Calculated properties

## OH-terminated amorphous SiO$_{2}$ (4.1 OH nm⁻²), O atom (in C6H15O3Si; bonded to C and Si; accepting an H bond from O) of the adsorbed product of the step O-H* + Si(OEt)4 → O-Si(OEt)3* + EtOH, 0.69 nm⁻² coverage
PBEsol ΔSCF on r²SCAN+rVV10 geometries results
remark: not checked against measurements; one small patch, and a learned potential made the glass; the surface is metastable, as it has a lower form; the product may have lower forms
O 1s core-electron binding energy shift (ΔCEBE) relative to O bonded to C and Si in the free TEOS molecule: 0.56 eV

## unsupported defect-free hexagonal BL SiO$_{2}$ carrying a single nitrogen atom, at its deepest site
rev-vdW-DF2 on r²SCAN+rVV10 geometries results
remark: a lower state that displaces an atom of the sheet isn't counted
total spin moment M$_{s}$: 3 Bohr magnetons

## the reaction cyclo[CCCCHCH]* → CCHCHCC* on Sc/Si-terminated ScSi(010) (axes c < a < b)
harmonic transition-state theory on r²SCAN+rVV10//rev-vdW-DF2 results
remark: the same calculation in rev-vdW-DF2 missed its lab check on barriers
200 °C forward rate constant, log10(k/s⁻¹): 1.4
300 °C forward rate constant, log10(k/s⁻¹): 3.5
400 °C forward rate constant, log10(k/s⁻¹): 4.9
log₁₀ of the backward rate constant k$_{b}$ (s⁻¹) at 300 °C: 10.3

## a-Si$_{3}$N$_{4}$ with 4.3 NH$_{2}$/nm² and 4.3 NH/nm², Mo(CO)6 adsorbed on a full inhibitor layer of benzotriazole (bound by benzotriazole + NH2* → C6H4N3* + NH3; 3.4 per nm²), less one molecule per cell,, 1.16 nm² slab cell, gas phase at 10 Pa
transition-state theory on r²SCAN+rVV10 results
remark: not checked against measurements; one patch of a glass that a learned potential made; the slab has a lower form; with estimated vibrations
log10 θ$_{eq}$ of the intact molecule at 250 °C, neglecting reactions: -6.7

## a-InGaZnO (In:Ga:Zn = 2:1:1), O atom (bonded to 2 In and 1 Ga; 3.47 Å from the defect) at an O vacancy holding one H (charge -1; as H on metal; the missing O was bonded to 3 In and 1 Zn; nearest metals Zn at 1.9 Å, In at 2.2 Å, In at 2.2 Å, In at 2.8 Å and Zn at 3.5 Å)
r2SCAN results
remark: such values missed their lab check; a learned potential made the glass; it may ionize in a larger cell; metals trap two of the electrons, and in HSE06 such forms are almost never as stable as charge +1
C_Q(¹⁷O): 4.05 MHz
η (EFG): 0.32

## Ir-Al compound IrAl (Pm$\bar{3}$m), Si-for-Al substitution (Si$_{\mathrm{Al}}$)
RPBE + defect scattering theory results
remark: not checked against measurements
dilute-limit defect resistivity per at.%: 1.04 μΩ cm per at.%

## adsorbate-free Au(111), recoil ejection of Au from the surface, single trajectory, 4.587 eV recoil of the topmost Au atom along the outward surface normal, 9 Au–Au bonds to the substrate, cell area 0.87 nm², T = 0 K
r²SCAN molecular dynamics results
pull-back force on Au at 252.41 fs: 0.54 eV/Å
pull-back force on Au at 330.41 fs: 0.19 eV/Å

## Al$_{2}$O$_{3}$(s) (R-3c), etch reaction 1/2 Al2O3(s) + 3 CH3OH(g) → Al(OCH3)3(g) + 1.5 H2O(g)
ωB97M-V//r²SCAN+rVV10 results
remark: only r2SCAN+rVV10 has a lab check's verdict
overall reaction energy per atom removed: 2.47 eV